Calculated properties

Sr2CuO3 [Immm], -1% biaxial strain in the (010) plane | optB88-vdW | density of states within about 0.2 eV of the Fermi energy 0.117 states/eV per atom
TaTiSi [Fmmm] | HSE06 | density of states within about 0.2 eV of the Fermi energy 0.496 states/eV per atom